harmonic transition-state theory on optB88-vdW//rev-vdW-DF2 predicts that loss of one Cl atom from adsorbed SiClCH₃ to the surface, forming SiCH₃* and Cl*, on Si-terminated NbSi₂(101̄2) (remark: the same calculation in rev-vdW-DF2 missed its lab check on barriers; only an estimate, as no saddle converged) has a log10 of the forward rate constant in s⁻¹ at 200 °C of 9.8, a log10 of the forward rate constant in s⁻¹ at 300 °C of 10.3, a log10 of the forward rate constant in s⁻¹ at 400 °C of 10.6 and a log₁₀(k_−1/s⁻¹), reverse step, per site with θ = 1 for each reacting adsorbate, T = 300 °C of 3.8. harmonic transition-state theory on r²SCAN+rVV10//rev-vdW-DF2 gives MoO<sub>2</sub>I<sub>2</sub>(a) → MoO<sub>2</sub>I(a) + I(a) on the Mo(110) surface with a preadsorbed oxygen density of 10.7 atoms/nm² (1.12 nm² cell) (remark: the same calculation in rev-vdW-DF2 missed its lab check on clean surfaces' barriers; the layer rearranges into a higher form than its reference, and a lower one may exist; it may split as it lands; the layer has a lower arrangement that the search missed; the barrier may be far too high, as the path may not begin at the reactant's lowest pose; no saddle was found on the path) a log10 of the forward rate constant in s⁻¹ at 200 °C of 8.5, a log10 of the forward rate constant in s⁻¹ at 300 °C of 9.4 and a log10 of the forward rate constant in s⁻¹ at 400 °C of 10.0. harmonic transition-state theory on RPBE//rev-vdW-DF2 predicts that the reaction Zn(hfac)* → Zn* + hfac* on Ir(111) (hfac: hexafluoroacetylacetonate) has a log10 of the forward rate constant in s⁻¹ at 200 °C of 4.5, a log10 of the forward rate constant in s⁻¹ at 300 °C of 5.8, a log10 of the forward rate constant in s⁻¹ at 400 °C of 6.7 and a log₁₀(k_−1/s⁻¹), reverse step, per site with θ = 1 for each reacting adsorbate, T = 300 °C of 11.5. harmonic transition-state theory on r²SCAN+rVV10//rev-vdW-DF2 predicts that SiClI<sub>2</sub>* → SiI<sub>2</sub>* + Cl* on the Si-terminated C54-TiSi<sub>2</sub>(111) surface (remark: the same calculation in rev-vdW-DF2 missed its lab check on barriers) has a log10 of the forward rate constant in s⁻¹ at 200 °C of 9.8, a log10 of the forward rate constant in s⁻¹ at 300 °C of 10.3, a log10 of the forward rate constant in s⁻¹ at 400 °C of 10.6 and a log₁₀(k_−1/s⁻¹), reverse step, per site with θ = 1 for each reacting adsorbate, T = 300 °C of 10.5.